Task: estimate the r2SCAN+rVV10 result for Na2MgTe2 (Ibam).
Answer: energy separation ΔE to the next valence band 0.08 eV

Q: What does r2SCAN give for ZnSO4 (Pmn2_1)?
A: The energy separation ΔE to the next valence band is 0.00 eV.

Q: What does r2SCAN give for Dy2HgO4 (C2/m)?
A: The energy separation ΔE to the next valence band is 0.04 eV.

Q: What does r2SCAN+rVV10 give for MgGe3Br8 (R-3m)?
A: The energy separation ΔE to the next valence band is 0.01 eV.

Task: estimate the r2SCAN result for BaCaZnO3 (Cmcm).
Answer: energy separation ΔE to the next valence band 0.00 eV

Task: estimate the r2SCAN result for Ag6OF4 (Cc).
Answer: energy separation ΔE to the next valence band 0.06 eV

Task: estimate the r2SCAN+rVV10 result for SrSn2S3 (P2_1/c).
Answer: energy separation ΔE to the next valence band 0.24 eV

Q: What does r2SCAN give for RbPaO3 (Pm-3m)?
A: The energy separation ΔE to the next valence band is 0.00 eV.